Calculated properties

4H-SiC, Hf_{C} center, 4H polytype, hexagonal (h) C site, neutral, Hf relaxed off the site, like an interstitial beside a vacancy, 1e20 defects/cm³, averaged over directions
functional: r2SCAN + T-matrix and Boltzmann transport
remark: this method missed its lab check
lattice thermal conductivity at 300 K (with only the defect's mass change): 135 W/(m K)
lattice thermal conductivity at 300 K (with only the defect's force-constant change): 160 W/(m K)